Simulation summary

[r²SCAN+rVV10 with HSE06 band edges] Fm-3m Al(100) on Pm-3m PbTiO3(100) (remark: this method failed a lab check: a barrier's change between two metals on one substrate): E_c − E_F at the interface = 0.150 eV, E_F − E_v at the interface = 2.56 eV
[r²SCAN+rVV10 with HSE06 band edges] W (110)/Ta2O5 (100) interface: E_c − E_F at the interface = 1.24 eV [lab value: W on Ta2O5 (amorphous): Schottky barrier for electrons = 0.67 eV (film, effective barrier, bottom interface, CVD Ta2O5 on W, I-V temperature dependence)]
[r²SCAN+rVV10 with HSE06 band edges] cubic Ni (111)/rhombohedral AgScO2 (0001) Schottky contact (remark: this method failed a lab check: a barrier's change between two metals on one substrate): E_c − E_F at the interface = 2.94 eV, E_F − E_v at the interface = 0.583 eV
[r²SCAN+rVV10 with HSE06 band edges] TaN (11-20) [P-62m]/cubic InP (100) Schottky contact (remark: this method failed a lab check: a barrier's change between two metals on one substrate): E_c − E_F at the interface = 0.814 eV, E_F − E_v at the interface = 0.568 eV
[r²SCAN+rVV10 with HSE06 band edges] tetragonal Ta4N5 (001)/orthorhombic TiP2S6 (110) Schottky contact (remark: this method failed a lab check: a barrier's change between two metals on one substrate): E_c − E_F at the interface = 0.346 eV, E_F − E_v at the interface = 1.98 eV
[r²SCAN+rVV10 with HSE06 band edges] cubic Bi2Ru2O7 (110)/cubic AlSb (110) Schottky contact (remark: this method failed a lab check: a barrier's change between two metals on one substrate): E_c − E_F at the interface = 0.927 eV, E_F − E_v at the interface = 0.627 eV
[r²SCAN+rVV10 with HSE06 band edges] tetragonal MnPt (110)/cubic GaAs (110) Schottky contact, coincidence cell 2 (remark: this method failed a lab check: a barrier's change between two metals on one substrate): E_c − E_F at the interface = 0.552 eV, E_F − E_v at the interface = 0.754 eV
[r²SCAN+rVV10 with HSE06 band edges] P-6m2 WN(10-10) on R-3m CdCN2(11-20), fit 3 (remark: this method failed a lab check: a barrier's change between two metals on one substrate): E_c − E_F at the interface = 1.81 eV, E_F − E_v at the interface = 1.78 eV
[r²SCAN+rVV10 with HSE06 band edges] Fm-3m Ag(111) on Pnna SnWO4(010) (remark: this method failed a lab check: a barrier's change between two metals on one substrate): E_c − E_F at the interface = 0.223 eV, E_F − E_v at the interface = 1.55 eV
[r²SCAN with HSE06 band edges] Mo contact to CdS (10-10) (remark: this method failed a lab check: a barrier's change between two contacts on one III–V crystal; this method failed a lab check: a barrier's change between two nitrides or other such compounds on Si or Ge): E_c − E_F at the interface = 0.0265 eV, E_F − E_v at the interface = 2.14 eV
[r²SCAN+rVV10 with HSE06 band edges] Au (001)/CaF2 (110) interface: E_c − E_F at the interface = 5.38 eV
[r²SCAN+rVV10 with HSE06 band edges] monolayer TiS3/Au (110) (remark: this method failed a lab check: a barrier's change between two contacts, against spectra): E_c − E_F at the interface = 0.214 eV, E_F − E_v at the interface = 0.901 eV
[r²SCAN with HSE06 band edges] VSi2 contact to Ge (111): E_c − E_F at the interface = 0.578 eV, E_F − E_v at the interface = 0.0743 eV
[r²SCAN+rVV10 with HSE06 band edges] hexagonal Ta2GaC (0001)/tetragonal CuGaS2 (101) Schottky contact (remark: this method failed a lab check: a barrier's change between two metals on one substrate): E_c − E_F at the interface = 1.44 eV, E_F − E_v at the interface = 0.747 eV
[r²SCAN+rVV10 with HSE06 band edges] Fm-3m Cu(110) on P-1 HfZrO4(001) [baddeleyite (001)], fit 2 (remark: this method failed a lab check: a barrier's change between two metals on one substrate): E_c − E_F at the interface = 1.30 eV, E_F − E_v at the interface = 4.07 eV
[r²SCAN+rVV10 with HSE06 band edges] Hf (0001)/tetragonal zirconia-type HfO2 (001) interface: E_c − E_F at the interface = 1.53 eV [lab value: Hf on HfO2: Schottky barrier for electrons = 2.15 eV (passive film grown on the metal, in electrolyte, internal photoemission)]
[r²SCAN+rVV10 with HSE06 band edges] hexagonal Co (0001)/trigonal MgBr2 (0001) Schottky contact (remark: this method failed a lab check: a barrier's change between two metals on one substrate): E_c − E_F at the interface = 1.21 eV, E_F − E_v at the interface = 4.24 eV
[r²SCAN+rVV10 with HSE06 band edges] hexagonal Lu (0001)/monoclinic Sc2Si2O7 (110) Schottky contact (remark: this method failed a lab check: a barrier's change between two metals on one substrate): E_c − E_F at the interface = 0.959 eV, E_F − E_v at the interface = 5.43 eV
[r²SCAN+rVV10 with HSE06 band edges] cubic Ti3InN (100)/cubic C (100) Schottky contact (remark: this method failed a lab check: a barrier's change between two metals on one substrate): E_c − E_F at the interface = 4.04 eV, E_F − E_v at the interface = 1.26 eV
[r²SCAN+rVV10 with HSE06 band edges] orthorhombic Cu2GeTe3 (010)/monoclinic InTaO4 (110) Schottky contact (remark: this method failed a lab check: a barrier's change between two metals on one substrate): E_c − E_F at the interface = 2.03 eV, E_F − E_v at the interface = 3.33 eV
[r²SCAN+rVV10 with HSE06 band edges] cubic Al (110)/trigonal CaCd2P2 (10-11) Schottky contact, coincidence cell 3 (remark: this method failed a lab check: a barrier's change between two metals on one substrate): E_c − E_F at the interface = 0.616 eV, E_F − E_v at the interface = 1.00 eV
[r²SCAN+rVV10 with HSE06 band edges] orthorhombic NiGe (101)/tetragonal Ca3BN3 (110) Schottky contact (remark: this method failed a lab check: a barrier's change between two metals on one substrate): E_c − E_F at the interface = 0.466 eV, E_F − E_v at the interface = 0.825 eV
[r²SCAN+rVV10 with HSE06 band edges] monolayer ZrS3/Pb (111) (remark: this method failed a lab check: a barrier's change between two contacts, against spectra): E_c − E_F at the interface = 0.0637 eV, E_F − E_v at the interface = 1.96 eV
[r²SCAN+rVV10 with HSE06 band edges] Pm-3m MgAg(110) on P42/nmc ZrO2(101), fit 3 (remark: this method failed a lab check: a barrier's change between two metals on one substrate): E_c − E_F at the interface = 1.12 eV, E_F − E_v at the interface = 4.58 eV